Calculated properties

Formula, Case, Method, Remark, "Domain-wall migration barrier for a one-step shift of the whole wall, with O staying in its cation tetrahedron [mJ/m²]"
180° domain wall on (010) in polar orthorhombic (Pca21) ZrO2, "0% a-axis and -1.5% b-axis strain transverse to the polar axis, tetragonal pattern maintained, polar layers in registry", LDA on r²SCAN+rVV10 geometries, "not checked against measurements; may be far too low, as this method favours a form midway through the step", 51.3